r2SCAN+rVV10 and r2SCAN run on AgAlSiSe4 [I-4] finished: second-order elastic constant C11 = 60.3 GPa, second-order elastic constant C12 = 24.9 GPa, second-order elastic constant C13 = 36.8 GPa, second-order elastic constant C33 = 57.3 GPa, second-order elastic constant C44 = 29.6 GPa, second-order elastic constant C66 = 26.4 GPa
DFT-r2SCAN run on Cu2HgSiTe2S2 [C2] finished: second-order elastic constant C46 = 0.7 GPa
DFT-r2SCAN run on ZnGaAlSe4 [I-4] finished: second-order elastic constant C16 = -0.1 GPa
DFT-r2SCAN run on BeP2 [P4_12_12] finished: second-order elastic constant C11 = 162 GPa, second-order elastic constant C12 = 62.7 GPa, second-order elastic constant C13 = 46.3 GPa, second-order elastic constant C33 = 155 GPa, second-order elastic constant C44 = 68.5 GPa, second-order elastic constant C66 = 91.0 GPa
r2SCAN+U and HSE06 run on K2MnV2O7 [P-42_1m] finished: second-order elastic constant C11 = 73.5 GPa, second-order elastic constant C12 = 39.6 GPa, second-order elastic constant C13 = 26.1 GPa, second-order elastic constant C33 = 42.5 GPa, second-order elastic constant C44 = 15.1 GPa, second-order elastic constant C66 = 22.2 GPa
r2SCAN and PBEsol+U run on Zn4MnSe5 [Cm] finished: second-order elastic constant C11 = 109 GPa, second-order elastic constant C12 = 34.8 GPa, second-order elastic constant C13 = 44.2 GPa, second-order elastic constant C22 = 103 GPa, second-order elastic constant C23 = 47.6 GPa, second-order elastic constant C33 = 97.6 GPa
DFT-r2SCAN run on Hf3SiO8 [P-43m] finished: second-order elastic constant C11 = 413 GPa, second-order elastic constant C12 = 174 GPa, second-order elastic constant C44 = 87.8 GPa
r2SCAN and HSE06 run on Cu3O2(AsO4) [Cmc2_1] finished: second-order elastic constant C11 = 198 GPa, second-order elastic constant C12 = 31.6 GPa, second-order elastic constant C13 = 65.4 GPa, second-order elastic constant C22 = 56.2 GPa, second-order elastic constant C23 = 18.8 GPa, second-order elastic constant C33 = 177 GPa
DFT-r2SCAN run on BaAl4O7 [Pmn2_1] finished: second-order elastic constant C44 = 38.0 GPa, second-order elastic constant C55 = 42.8 GPa, second-order elastic constant C66 = 30.4 GPa
DFT-r2SCAN run on MgZn2MoN4 [I-42m] finished: second-order elastic constant C11 = 215 GPa, second-order elastic constant C12 = 120 GPa, second-order elastic constant C13 = 123 GPa, second-order elastic constant C33 = 191 GPa, second-order elastic constant C44 = 86.1 GPa, second-order elastic constant C66 = 89.3 GPa
DFT-r2SCAN run on Na2ZnGe2S6 [Cc] finished: second-order elastic constant C44 = 19.1 GPa, second-order elastic constant C55 = 9.3 GPa, second-order elastic constant C66 = 17.5 GPa, second-order elastic constant C15 = 4.8 GPa, second-order elastic constant C25 = 6.7 GPa, second-order elastic constant C35 = 4.0 GPa
DFT-r2SCAN run on MgGa2SnO6 [R3] finished: second-order elastic constant C15 = -1.1 GPa
DFT-r2SCAN run on Ag4HgSi2S7 [Cc] finished: second-order elastic constant C46 = 0.3 GPa
DFT-r2SCAN run on NbPtGa [F-43m] finished: second-order elastic constant C11 = 251 GPa, second-order elastic constant C12 = 148 GPa, second-order elastic constant C44 = 95.2 GPa
DFT-r2SCAN run on SiO2 [C2221] finished: second-order elastic constant C44 = 34.2 GPa, second-order elastic constant C55 = 26.5 GPa, second-order elastic constant C66 = 15.4 GPa
r2SCAN+rVV10 and r2SCAN run on AgIn5Te8 [P-42m] finished: second-order elastic constant C11 = 42.3 GPa, second-order elastic constant C12 = 27.3 GPa, second-order elastic constant C13 = 22.0 GPa, second-order elastic constant C33 = 38.9 GPa, second-order elastic constant C44 = 18.5 GPa, second-order elastic constant C66 = 24.3 GPa